Simulation summary

Compound; Space group; Case; Functional; Remark; Result
CsNbO3; P4mm; on the lattice of TlNbO3; HSE06; -; calculated band gap Eg 3.15 eV
InAl2PAs2; No. 119; at 1 GPa; MS2; -; volume per atom 23.3 Å3/atom
Hf2Ti2CN3; No. 156; -; r2SCAN; -; heat of formation -1.55 eV atom⁻¹
AgYScAl; F-43m; -; HISS; without LO-TO splitting; highest-frequency Γ mode without LO–TO splitting 257 cm^-1